Calculated properties

C1 N1 Nb2 V2 in P3m1 by r²SCAN => density of states within about 0.2 eV of the Fermi level 0.463 states/eV per atom